Computed values

| compound | symmetry | case | functional | V/N [Å³ per atom] |
|---|---|---|---|---|
| NdTiO2N | P21/c | no spin | DFT (r2SCAN) | 12.0 |
| orthorhombic B2 Ta1 W1 | Amm2, #38 | - | DFT (r2SCAN) | 10.8 |